Computed values

A neutral nickel-site vacancy in NiMnCa$_{3}$O$_{6}$ (space group R$\bar{3}$c, rhombohedral) (44-site supercell) was studied in GGA-PBEsol (remark: not the ground state), where its net spin moment of the cell equals 16 μB and its largest spin moment on one atom equals 2.320 μB.

A Bi_Te center (site 7 of 8) in ordered HgS0.1Se0.1Te0.8 (space group P1) (substitution level 1/16) was studied in r²SCAN (remark: doubtful: the moment doesn't fit the electron count, so bands are partly filled on this k-mesh), where its net spin moment of the cell equals 0.556 μB and its largest spin moment on one atom equals 0.123 μB.